NH3 adsorbed on Ru(0001) precovered with 1.3 dmpd per nm², 1.59 nm² cell, dmpd: 2,4-dimethylpentadienyl by RPBE//rev-vdW-DF2 (remark: the same calculation in rev-vdW-DF2 missed its lab check on clean surfaces) => E_ad (negative = bound) -0.29 eV
Si(OH)(OtBu)3 adsorbed on α-cristobalite SiO2(101) with 4.9 single silanols per nm², coverage 0.61 per nm², intact by rev-vdW-DF2//r2SCAN+rVV10 (remark: the same calculation in r2SCAN+rVV10 missed its lab check) => energy of adsorption, negative when adsorption is favorable -1.41 eV
cyclic adsorbate cyclo[C(CH2CH3)CH2CH2CHCHCH] on a Mo(111) slab by RPBE//rev-vdW-DF2 (remark: the same calculation in rev-vdW-DF2 missed its lab check) => E_ad (negative = bound) -0.74 eV, ΔE_form (ref. CH4(g) and H2(g)) 7.95 eV
thiophene adsorbed on bare NiAl(110), coverage 1.08 per nm², intact by vdW-DF2 (remark: the same calculation in r2SCAN+rVV10 missed its lab check) => energy of adsorption, negative when adsorption is favorable 0.44 eV
MoOCl4 on Co(0001)-(1×1)-H with H in fcc hollow sites, coverage 1.19 per nm², intact by vdW-DF2 (remark: not checked against measurements) => energy of adsorption, negative when adsorption is favorable -0.88 eV
atomic F adsorbed on Si-terminated hexagonal MoSi2(10-11) by r2SCAN+rVV10//rev-vdW-DF2 (remark: the same calculation in rev-vdW-DF2 missed its lab check) => E_ad (negative = bound) -5.02 eV, ΔE_form (ref. HF(g) and H2(g)) -1.35 eV
CH3CHNCH3 adsorbed at the (011) face of IrSi with Si termination (axis convention b < a < c) by rev-vdW-DF2 (remark: this method missed its lab check) => E_ad (negative = bound) -1.69 eV, formation energy taking CH4(g), NH3(g) and H2(g) as reference states 1.76 eV
trimethyl(pyrrolidino)silane adsorbed on Si(100)-(2×1), with one H on each dimer atom, coverage 0.85 per nm², intact by ωB97M-V//r2SCAN+rVV10 (remark: not checked against measurements) => energy of adsorption, negative when adsorption is favorable -0.60 eV
Rh(C2H4)2(acac) adsorbed on Rh(211) precovered with 11.2 B per nm², 1.78 nm² cell, acac: acetylacetonate by r2SCAN+rVV10//rev-vdW-DF2 (remark: the same calculation in rev-vdW-DF2 missed its lab check on clean surfaces; the slab's lower magnetic state isn't used) => E_ad (negative = bound) -3.29 eV
NO/InP(110) adsorption system with a bare substrate, coverage 0.68 per nm², intact by r2SCAN+rVV10 (remark: this method missed its lab check; a bond of the surface opens) => energy of adsorption, negative when adsorption is favorable -0.51 eV
CH3F adsorbed on Ir(111)-(2×2)-O with 0.25 ML O in fcc hollows, coverage 0.98 per nm², intact by r2SCAN+rVV10 in VASP (remark: not checked against measurements) => energy of adsorption, negative when adsorption is favorable -0.48 eV
SiH2Cl2 adsorbed on Ni/Si-terminated NiSi(111) precovered with 1.9 acac per nm², 1.54 nm² cell, acac: acetylacetonate by RPBE//rev-vdW-DF2 (remark: the same calculation in rev-vdW-DF2 missed its lab check on clean surfaces) => E_ad (negative = bound) 0.55 eV